Computed values

With RPBE on r2SCAN geometries, we obtain for Sn diffusion via vacancies in TaN in P-6m2 (on N's site, paired with a vacancy of N) (remark: not checked against measurements; may not be converged with the cell's size; a structure wasn't relaxed in its final electronic state) an E_b(solute–vacancy), with E_b > 0 for attraction of 0.64 eV. With r2SCAN meta-GGA, we obtain for Mo diffusion via vacancies in VN in P-6m2 (on V's site, paired with a vacancy of V) (remark: not checked against measurements) an E_b(solute–vacancy), with E_b > 0 for attraction of 0.46 eV. With PBEsol on r2SCAN geometries, we obtain for Cd diffusion via vacancies in TaC in Fm-3m (on Ta's site, paired with a vacancy of Ta) (remark: not checked against measurements) an E_b(solute–vacancy), with E_b > 0 for attraction of -0.06 eV. Calculations on diffusion of the Ir_Ti-Va_Ti complex in Ti2CN in I4_1/amd (an ordered alloy) with PBEsol on r2SCAN geometries (remark: not checked against measurements) yield an E_b(solute–vacancy), with E_b > 0 for attraction of 0.40 eV. Calculations on V migration by the vacancy mechanism in RuAl in Pm-3m (on Al's site, paired with a vacancy of Al) with r2SCAN meta-GGA (remark: not checked against measurements; a lower, disordered structure isn't counted; the vacancy wasn't relaxed in its final electronic state; in the lowest pair an atom of Ru has filled the Al vacancy and left its own site empty) yield an E_b(solute–vacancy), with E_b > 0 for attraction of 0.00 eV. With PBEsol on r2SCAN geometries, we obtain for Os diffusion via vacancies in NbC in Fm-3m (on C's site, paired with a vacancy of C) (remark: not checked against measurements; the ideal crystal is unstable in this method) an E_b(solute–vacancy), with E_b > 0 for attraction of 0.03 eV. Calculations on Os diffusion via vacancies in Ru2Al3 in I4/mmm (on Ru's site, paired with a vacancy of Ru) with RPBE on r2SCAN geometries (remark: not checked against measurements) yield an E_b(solute–vacancy), with E_b > 0 for attraction of 0.02 eV. With PBEsol on r2SCAN geometries, we obtain for Ir diffusion via vacancies in OsAl in Pm-3m (on Al's site, paired with a vacancy of Al) (remark: not checked against measurements; in the lowest pair an atom of Os has filled the Al vacancy and left its own site empty) an E_b(solute–vacancy), with E_b > 0 for attraction of 1.22 eV. Calculations on Re migration by the vacancy mechanism in HfB2 in P6/mmm (on Hf's site, paired with a vacancy of Hf) with RPBE on r2SCAN geometries (remark: not checked against measurements; may not be converged with the cell's size) yield an E_b(solute–vacancy), with E_b > 0 for attraction of 0.77 eV. With PBEsol on r2SCAN geometries, we obtain for W diffusion via vacancies in TiSi in Pnma (on Ti's site, paired with a vacancy of Ti, axes b < c < a) (remark: not checked against measurements) an E_b(solute–vacancy), with E_b > 0 for attraction of 0.27 eV. With r2SCAN meta-GGA, we obtain for Cd diffusion via vacancies in Nb4N3 in I4/mmm (on Nb's site, paired with a vacancy of Nb) (remark: not checked against measurements) an E_b(solute–vacancy), with E_b > 0 for attraction of 0.41 eV. With r2SCAN meta-GGA, we obtain for Bi diffusion via vacancies in RhAl in Pm-3m (on Rh's site, paired with a vacancy of Rh) (remark: not checked against measurements; may not be converged with the cell's size) an E_b(solute–vacancy), with E_b > 0 for attraction of 0.39 eV. With optB86b-vdW on r2SCAN geometries, we obtain for Sn diffusion via vacancies in RuTi in Pm-3m (on Ti's site, paired with a vacancy of Ti) (remark: not checked against measurements) an E_b(solute–vacancy), with E_b > 0 for attraction of 0.05 eV. With PBEsol on r2SCAN geometries, we obtain for K diffusion via vacancies in WC in P-6m2 (on W's site, paired with a vacancy of W) (remark: not checked against measurements; may not be converged with the cell's size) an E_b(solute–vacancy), with E_b > 0 for attraction of 2.92 eV. With r2SCAN meta-GGA, we obtain for Zn diffusion via vacancies in MoC in P-6m2 (on Mo's site, paired with a vacancy of Mo) (remark: not checked against measurements; the host rearranges differently round the pair and the lone vacancy) an E_b(solute–vacancy), with E_b > 0 for attraction of 0.50 eV. With r2SCAN meta-GGA, we obtain for Re diffusion via vacancies in HfC in Fm-3m (on Hf's site, paired with a vacancy of Hf) (remark: not checked against measurements) an E_b(solute–vacancy), with E_b > 0 for attraction of 1.18 eV. With optB86b-vdW on r2SCAN geometries, we obtain for Pd migration by the vacancy mechanism in ZrN in Fm-3m (on N's site, paired with a vacancy of N) (remark: not checked against measurements) an E_b(solute–vacancy), with E_b > 0 for attraction of 0.03 eV. With RPBE on r2SCAN geometries, we obtain for Au migration by the vacancy mechanism in PtAl2 in Fm-3m (on Al's site, paired with a vacancy of Al) (remark: not checked against measurements) an E_b(solute–vacancy), with E_b > 0 for attraction of 0.06 eV. With r2SCAN meta-GGA, we obtain for Sn diffusion via vacancies in Ni2Al3 in P-3m1 (starting from Sn on Ni's site and a vacancy of Ni, whose lowest pair has Sn moved to Al's site) (remark: not checked against measurements; the host rearranges differently round the pair and the lone vacancy) an E_b(solute–vacancy), with E_b > 0 for attraction of 1.22 eV. Calculations on Pt diffusion via vacancies in CoSi2 in Fm-3m (starting from Pt on Si's site and a vacancy of Si, whose lowest pair has Pt moved to Co's site) with r2SCAN meta-GGA (remark: not checked against measurements; a structure wasn't relaxed in its final electronic state; the host rearranges differently round the pair and the lone vacancy) yield an E_b(solute–vacancy), with E_b > 0 for attraction of 0.99 eV. Calculations on Na migration by the vacancy mechanism in Mo2C in Pbcn (on Mo's site, paired with a vacancy of Mo, axes a < c < b) with RPBE on r2SCAN geometries (remark: not checked against measurements) yield an E_b(solute–vacancy), with E_b > 0 for attraction of 0.80 eV. Calculations on Rh diffusion via vacancies in IrAl in Pm-3m (on Al's site, paired with a vacancy of Al) with RPBE on r2SCAN geometries (remark: not checked against measurements; may not be converged with the cell's size) yield an E_b(solute–vacancy), with E_b > 0 for attraction of -0.19 eV. With RPBE on r2SCAN geometries, we obtain for In diffusion via vacancies in ScAl in Pm-3m (on Al's site, paired with a vacancy of Al) (remark: not checked against measurements) an E_b(solute–vacancy), with E_b > 0 for attraction of 0.04 eV. With optB86b-vdW on r2SCAN geometries, we obtain for vanadium diffusion via vacancies in Ti3SiC2 in P6_3/mmc (on Si's site, paired with a vacancy of Si) (remark: not checked against measurements) an E_b(solute–vacancy), with E_b > 0 for attraction of -0.04 eV. Calculations on Cd diffusion via vacancies in NiSi2 in Fm-3m (on Si's site, paired with a vacancy of Si) with PBEsol on r2SCAN geometries (remark: not checked against measurements) yield an E_b(solute–vacancy), with E_b > 0 for attraction of -0.17 eV. With RPBE on r2SCAN geometries, we obtain for Cd diffusion via vacancies in NbSi2 in P6_222 (on Si's site, paired with a vacancy of Si) (remark: not checked against measurements) an E_b(solute–vacancy), with E_b > 0 for attraction of 0.24 eV. With PBEsol on r2SCAN geometries, we obtain for Ag migration by the vacancy mechanism in TiSi2 in Cmcm (on Si's site, paired with a vacancy of Si, axes a < c < b) (remark: not checked against measurements) an E_b(solute–vacancy), with E_b > 0 for attraction of -0.18 eV. Calculations on Be diffusion via vacancies in Ti5Si3 in P6_3/mcm (on Ti's site, paired with a vacancy of Ti) with optB86b-vdW on r2SCAN geometries (remark: not checked against measurements) yield an E_b(solute–vacancy), with E_b > 0 for attraction of 0.08 eV. Calculations on Mg diffusion via vacancies in NbB2 in P6/mmm (on Nb's site, paired with a vacancy of Nb) with r2SCAN meta-GGA (remark: not checked against measurements; the ideal crystal is unstable in this method) yield an E_b(solute–vacancy), with E_b > 0 for attraction of 0.04 eV. Calculations on Be diffusion via vacancies in TiN in Fm-3m (on N's site, paired with a vacancy of N) with PBEsol on r2SCAN geometries (remark: not checked against measurements) yield an E_b(solute–vacancy), with E_b > 0 for attraction of 0.04 eV. Calculations on Hf diffusion via vacancies in Ta2AlC in P6_3/mmc (starting from Hf on Al's site and a vacancy of Al, whose lowest pair has Hf moved to Ta's site) with r2SCAN meta-GGA (remark: not checked against measurements; the host rearranges differently round the pair and the lone vacancy) yield an E_b(solute–vacancy), with E_b > 0 for attraction of 0.21 eV. With PBEsol on r2SCAN geometries, we obtain for K diffusion via vacancies in Ti2AlC in P6_3/mmc (on Al's site, paired with a vacancy of Al) (remark: not checked against measurements; a structure wasn't relaxed in its final electronic state) an E_b(solute–vacancy), with E_b > 0 for attraction of 0.30 eV.